{"formula": "chalcopyrite CdGeP₂", "sg": "No. 122", "xc": "PBEsol", "formation energy [eV per atom]": -0.1, "measured": "formation enthalpy = -97.2 kJ/mol"}